DFT results

- bare Ru(0001), reaction GaMe3 → GaMe2* + Me* (dissociative adsorption), 1.01 nm² cell: r2SCAN+rVV10 (remark: not checked against measurements; other bonds change too) reaction energy relative to the separated reactants -3.04 eV
- reaction of adsorbed Zn(C₂H₅)₂F with adsorbed MoF₄ to form adsorbed Mo(C₂H₅)F₄ and Zn(C₂H₅)F on Mo(110): optB88-vdW//rev-vdW-DF2 (remark: this method puts whole depositions too far uphill; a bond is so stretched that an adsorbate may be little more than its pieces) ΔE of reaction with adsorbates at infinite separation 0.20 eV